Formula	System	Method	Remark	²H quadrupole coupling C_Q (eQV_zz/h) [MHz]	Electric-field-gradient (EFG) asymmetry η
amorphous In-Zn-O with In:Zn = 2:1	H atom (neighbours Zn at 1.70 Å (which has 3 O), In at 1.93 Å (4 O); nearest O at 2.88 and 2.98 Å) at an O vacancy holding one H (charge +1; as H on metal; the missing O was bonded to 1 In and 2 Zn; nearest metals Zn at 1.9 Å, In at 1.9 Å, Zn at 2.4 Å, In at 3.4 Å and In at 3.5 Å)	HSE06 on r²SCAN geometries	such values missed their lab check, which had only other elements; a learned potential made the glass	0.071	0.11
amorphous In-Ga-O with In:Ga = 3:1	H atom (neighbours In at 1.92 Å (which has 5 O), In at 2.07 Å (6 O); nearest O at 2.55 and 2.62 Å) at an O vacancy holding two H (charge +2; as one H on metal and a hydroxyl; the missing O was bonded to 3 In and 1 Ga; nearest metals In at 2.1 Å, Ga at 2.2 Å, In at 2.2 Å, In at 2.5 Å and In at 3.4 Å)	HSE06 on r²SCAN geometries	such values missed their lab check, which had only other elements; a learned potential made the glass	0.031	0.71
amorphous Ga-Zn-O with Ga:Zn = 1:5	H atom (of a hydroxyl; nearest O at 0.994 and 1.74 Å; its O has Zn at 2.00 Å (which has 4 O), Zn at 2.00 Å (4 O), Zn at 2.20 Å (3 O)) at interstitial H (charge -1; as a hydroxyl; nearest metals Zn at 2.3 Å, Zn at 2.3 Å, Zn at 2.4 Å, Zn at 2.6 Å and Zn at 2.9 Å)	LAK on r²SCAN geometries	such values missed their lab check, which had only other elements; a learned potential made the glass; it may ionize in a larger cell; metals trap two of the electrons, and in HSE06 such forms are almost never as stable as charge +1; includes a lasting rearrangement of the glass	0.204	0.02
amorphous In-Ga-Zn oxide (In:Ga:Zn = 3:1:2)	H atom (neighbours In at 1.90 Å (which has 5 O), In at 1.95 Å (5 O); nearest O at 2.47 and 2.50 Å) at interstitial H (charge -1; as H on metal; nearest metals In at 1.9 Å, In at 2.0 Å, Zn at 2.3 Å, Zn at 2.8 Å and In at 3.2 Å)	HSE06 on r²SCAN geometries	such values missed their lab check, which had only other elements; a learned potential made the glass; usually not the lowest form at this charge; the sign means little, as η is near 1	-0.036	0.90
amorphous indium gallium zinc oxide with an atomic ratio of In:Ga:Zn = 2:1:3	H atom (of a hydroxyl; nearest O at 0.985 and 1.70 Å; its O has Ga at 1.89 Å (which has 5 O), Zn at 1.95 Å (4 O)) at interstitial H (charge -1; as a hydroxyl; nearest metals Zn at 2.4 Å, Zn at 2.5 Å, Ga at 2.5 Å, In at 2.8 Å and Ga at 3.0 Å)	LAK on r²SCAN geometries	such values missed their lab check, which had only other elements; a learned potential made the glass; metals trap two of the electrons, and in HSE06 such forms are almost never as stable as charge +1; includes a lasting rearrangement of the glass	0.223	0.12
low-density amorphous InGaZnO4 (5.53 g/cm³)	H atom (of a hydroxyl; nearest O at 0.976 and 2.65 Å; its O has Ga at 2.01 Å (which has 5 O), Zn at 2.02 Å (5 O), Ga at 2.21 Å (5 O); H at 1.83 Å) at two interstitial H from a split H2 (charge 0; as one H on metal and a hydroxyl; the metals nearest to either H are Zn at 1.6 Å, Ga at 2.4 Å, Zn at 2.5 Å, Ga at 2.6 Å and Zn at 2.7 Å)	HSE06 on r²SCAN geometries	such values missed their lab check, which had only other elements; a learned potential made the glass	0.269	0.02
amorphous Ga2O3	H atom (neighbours Ga at 1.52 Å (which has 3 O); nearest O at 2.44 and 2.44 Å) at an O vacancy holding two H (charge 0; as two H on metals; the missing O was bonded to 3 Ga; nearest metals Ga at 1.9 Å, Ga at 2.2 Å, Ga at 2.6 Å, Ga at 2.7 Å and Ga at 2.9 Å)	HSE06 on r²SCAN geometries	such values missed their lab check, which had only other elements; a learned potential made the glass	0.093	0.10
amorphous indium gallium zinc oxide with an atomic ratio of In:Ga:Zn = 3:2:1	H atom (neighbours In at 1.80 Å (which has 5 O); nearest O at 2.49 and 2.54 Å) at interstitial H (charge -1; as H on metal; nearest metals In at 1.8 Å, Ga at 2.4 Å, Ga at 2.9 Å, In at 2.9 Å and Zn at 3.0 Å)	LAK on r²SCAN geometries	such values missed their lab check, which had only other elements; a learned potential made the glass; usually not the lowest form at this charge	0.046	0.27
amorphous In-Zn-O with In:Zn = 1:3	H atom (of a hydroxyl; nearest O at 1.073 and 1.34 Å; its O has Zn at 1.91 Å (which has 4 O), In at 2.16 Å (5 O), In at 2.17 Å (6 O)) at interstitial H (charge +1; as a hydroxyl; nearest metals Zn at 2.4 Å, Zn at 2.5 Å, In at 2.6 Å, In at 2.7 Å and In at 2.7 Å)	HSE06 on r²SCAN geometries	such values missed their lab check, which had only other elements; a learned potential made the glass	0.076	0.13
amorphous indium gallium zinc oxide with an atomic ratio of In:Ga:Zn = 2:3:1	H atom (of a hydroxyl; nearest O at 1.008 and 1.54 Å; its O has Ga at 2.03 Å (which has 6 O), Zn at 2.12 Å (5 O), In at 2.20 Å (6 O)) at interstitial H (charge -1; as a hydroxyl; nearest metals Zn at 2.3 Å, Zn at 2.4 Å, In at 2.6 Å, Ga at 2.6 Å and Ga at 2.7 Å)	LAK on r²SCAN geometries	such values missed their lab check, which had only other elements; a learned potential made the glass; metals trap two of the electrons, and in HSE06 such forms are almost never as stable as charge +1; includes a lasting rearrangement of the glass	0.165	0.07
amorphous Ga-Zn-O with Ga:Zn = 1:1	H atom (neighbours Zn at 1.62 Å (which has 3 O), Zn at 1.69 Å (3 O); nearest O at 2.52 and 2.60 Å) at interstitial H (charge -1; as H on metal; nearest metals Zn at 1.6 Å, Zn at 1.7 Å, Ga at 3.2 Å, Ga at 3.2 Å and Ga at 3.5 Å)	HSE06 on r²SCAN geometries	such values missed their lab check, which had only other elements; a learned potential made the glass; usually not the lowest form at this charge; includes a lasting rearrangement of the glass	0.090	0.14
amorphous In-Ga-O with In:Ga = 2:1	H atom (of a hydroxyl; nearest O at 0.987 and 1.86 Å; its O has Ga at 1.90 Å (which has 5 O), In at 2.08 Å (5 O)) at interstitial H (charge +1; as a hydroxyl; nearest metals Ga at 2.5 Å, In at 2.7 Å, In at 2.8 Å, Ga at 3.1 Å and In at 3.1 Å)	r²SCAN	such values missed their lab check, which had only other elements; a learned potential made the glass; includes a lasting rearrangement of the glass	0.228	0.09
amorphous indium gallium zinc oxide with an atomic ratio of In:Ga:Zn = 5:1:3	H atom (neighbours Zn at 1.77 Å (which has 3 O), In at 1.84 Å (5 O); nearest O at 2.33 and 2.55 Å) at an O vacancy holding one H (charge -1; as H on metal; the missing O was bonded to 4 In; nearest metals In at 1.7 Å, In at 1.8 Å, In at 2.2 Å, In at 2.4 Å and Zn at 3.2 Å)	LAK on r²SCAN geometries	such values missed their lab check, which had only other elements; a learned potential made the glass; it may ionize in a larger cell; metals trap two of the electrons, and in HSE06 such forms are almost never as stable as charge +1	0.044	0.51
amorphous In-Zn-O with In:Zn = 1:2	H atom (of a hydroxyl; nearest O at 0.986 and 1.74 Å; its O has Zn at 1.99 Å (which has 4 O), Zn at 2.03 Å (4 O), Zn at 2.12 Å (6 O)) at interstitial H (charge +1; as a hydroxyl; nearest metals Zn at 2.3 Å, Zn at 2.4 Å, In at 2.5 Å, Zn at 2.5 Å and Zn at 2.6 Å)	LAK on r²SCAN geometries	such values missed their lab check, which had only other elements; a learned potential made the glass	0.221	0.05
amorphous In-Ga-Zn oxide (In:Ga:Zn = 1:3:6)	H atom (of a hydroxyl; nearest O at 1.005 and 1.71 Å; its O has Ga at 1.92 Å (which has 4 O), Zn at 2.05 Å (4 O), Zn at 2.16 Å (4 O)) at an O vacancy holding two H (charge +2; as one H on metal and a hydroxyl; the missing O was bonded to 4 Zn; nearest metals Zn at 1.8 Å, Zn at 2.1 Å, Zn at 2.7 Å, Zn at 2.9 Å and Ga at 3.5 Å)	HSE06 on r²SCAN geometries	such values missed their lab check, which had only other elements; a learned potential made the glass	0.183	0.01
amorphous In-Ga-Zn oxide (In:Ga:Zn = 3:1:1)	H atom (neighbours Zn at 1.92 Å (which has 4 O), In at 1.95 Å (5 O), In at 2.11 Å (5 O); nearest O at 2.39 and 2.39 Å) at interstitial H (charge -1; as H on metal; nearest metals Zn at 1.9 Å, In at 1.9 Å, In at 2.1 Å, In at 3.1 Å and In at 3.2 Å)	LAK on r²SCAN geometries	such values missed their lab check, which had only other elements; a learned potential made the glass; usually not the lowest form at this charge; includes a lasting rearrangement of the glass	-0.028	0.63